Computed values

Calculations on tetragonal HfO2 in P42/nmc with non-compensating O vacancies at 4.69% of the O sites (variable-cell relaxation to zero stress, Hf32O61 supercell) with DFT (r2SCAN) (remark: not checked against measurements; the tetragonal cell is distorted, and is tetragonal only on average; the cell is held, and may deform if free) yield an average ion-clamped dielectric constant ε∞ of 5.24.
Calculations on polar orthorhombic HfO2 (space group Pca2_1) with 6.25% of the cations replaced by Sc and 6.25% by Ta (unstressed, disorder represented by a single Hf28Sc2Ta2O64 quasirandom cell) with DFT (r2SCAN) (remark: not checked against measurements) yield an average ion-clamped dielectric constant ε∞ of 4.77.
Calculations on tetragonal (P42/nmc) ZrO2 with Y on 12.5% of the cation sites and compensating vacancies on 3.12% of the O sites, with the dopants clustered on neighbouring sites (variable-cell relaxation to zero stress, Zr28Y4O62 supercell) with DFT (r2SCAN) yield an average ion-clamped dielectric constant ε∞ of 4.92.
Calculations on P42/nmc tetragonal Hf0.5Zr0.5O2 containing 6.25% cerium on the metal sites (epitaxially strained to the (111) plane of the polar phase at +3% biaxial strain, in its own lowest-energy orientation, single Hf15Zr15Ce2O64 SQS) with DFT-LDA (remark: not checked against measurements; the tetragonal cell is distorted, and is tetragonal only on average) yield an average ion-clamped dielectric constant ε∞ of 5.48.
With DFT-LDA, we obtain for Pca2₁ HfO2 with 6.25% Ce on the cation sites (unstressed, disorder represented by a single Hf30Ce2O64 quasirandom cell) (remark: not checked against measurements) an average ion-clamped dielectric constant ε∞ of 5.34.
With DFT (r2SCAN), we obtain for HfO2, tetragonal, S.G. P42/nmc, cation sites 12.5% Ga and 12.5% Ta (unstressed, disorder represented by a single Hf24Ga4Ta4O64 quasirandom cell) (remark: not checked against measurements; the tetragonal cell is distorted, and is tetragonal only on average; the cell is held, and may deform if free) an average ion-clamped dielectric constant ε∞ of 4.69.
Calculations on P42/nmc-phase Hf0.5Zr0.5O2 whose cation sites are 6.25% Sr and whose O sites are 3.12% vacant, the vacancies compensating the dopant (epitaxially strained to the (001) plane of the polar phase at 0% biaxial strain, in its own lowest-energy orientation, single Hf15Zr15Sr2O62 SQS) with DFT (r2SCAN) (remark: not checked against measurements; the tetragonal cell is distorted, and is tetragonal only on average) yield an average ion-clamped dielectric constant ε∞ of 4.75.
Calculations on monoclinic (P21/c) HfO2 where Gd occupies 3.12% of the cation sites and F occupies 1.56% of the anion sites (unstressed, disorder represented by a single Hf31GdO63F quasirandom cell) with DFT (PBEsol) (remark: not checked against measurements) yield an average ion-clamped dielectric constant ε∞ of 4.90.